## D88 pentatitanium trisilicide
LAK results
spin contribution to the Ti magnetic moment: 0.00 Bohr magnetons

## titanium(III) oxychloride (TiOCl) [Pmmn]
r2SCAN0 results
spin contribution to the Ti magnetic moment: 0.69 Bohr magnetons